monoclinic Eu2Pd2In in C2/c, no. 15
functional: r2SCAN meta-GGA
electric field gradient Vzz at Eu: 8.82 ×10²¹ V/m²
EFG asymmetry (Eu): 0.94
Eu quadrupolar coupling magnitude: 193 MHz
highest NQR transition frequency for Eu: 51.4 MHz
electric field gradient Vzz at Pd: 10.7 ×10²¹ V/m²
EFG asymmetry (Pd): 0.57

monoclinic BaLaAuSe3 in P21/m, no. 11
functional: r²SCAN+rVV10
electric field gradient Vzz at Ba: 3.26 ×10²¹ V/m²
EFG asymmetry (Ba): 0.38
Ba quadrupolar coupling magnitude: 18.6 MHz
highest NQR transition frequency for Ba: 9.51 MHz
electric field gradient Vzz at La: 2.77 ×10²¹ V/m²
EFG asymmetry (La): 0.89

monoclinic Zr2Mn3Fe in C2, no. 5
functional: r2SCAN meta-GGA
electric field gradient Vzz at Zr: -2.25 ×10²¹ V/m²
EFG asymmetry (Zr): 0.97
Zr quadrupolar coupling magnitude: 9.56 MHz
highest NQR transition frequency for Zr: 2.54 MHz
electric field gradient Vzz at Fe: -2.31 ×10²¹ V/m²
EFG asymmetry (Fe): 0.04

orthorhombic Rb2NiCrSe4 in Fddd, no. 70
functional: r²SCAN+rVV10
electric field gradient Vzz at Se: -18.4 ×10²¹ V/m²
EFG asymmetry (Se): 0.49